Calculated properties

compound & space group & case & functional & result \\
\hline
SnGe$_{4}$SeTe$_{4}$ & #160 & (11$\bar{2}$0) facet, d$_{slab}$ = 8.4 Å & HSE06 & ionization potential 4.86 eV \\
RhCo & R-3m & (10-10) surface, 5.3 Å film & r²SCAN & density of states within about 0.2 eV of the Fermi level 0.928 states/eV per atom; spin polarisation near the Fermi level -47.30 %; largest spin moment on one atom 2.252 μB \\
Cu2O & Pn-3m & neutral O interstitial, 24-atom cell & LDA+U & net spin moment of the cell 2.059 μB; largest spin moment on one atom 0.444 μB \\
pyrochlore calcium pyroniobate & - & zirconium-for-niobium substitution, sublattice concentration 1/8 & PBEsol & substitution energy -0.11 eV \\
RbNaHI & P4mm & (110) surface, 6.1 Å film & AM05 & electron affinity 0.63 eV \\
Ta$_{4}$Nb$_{2}$C$_{2}$N & #1 & - & PBEsol & energy of formation -0.78 eV per atom \\
HfWO$_{4}$ & #119 & (100) facet, d$_{slab}$ = 6.0 Å & PBE & work function 3.97 eV \\
CaSnSiO$_{5}$ & #15 & - & r²SCAN & calculated band gap 4.23 eV \\
CdZn2S2Se & I-4m2 & (100) surface, 9.9 Å film & PBEsol+D3(BJ) & ionization potential 5.77 eV \\
TaNbC$_{2}$ & #123 & - & LDA & bulk modulus 349 GPa \\
Cs$_{4}$Ag$_{3}$AuO$_{4}$ & #42 & - & r²SCAN+rVV10 & bulk modulus 27 GPa \\
half-Heusler ScNiSb & - & (110) facet, d$_{slab}$ = 14.9 Å & PBE0 & ionization potential 4.26 eV \\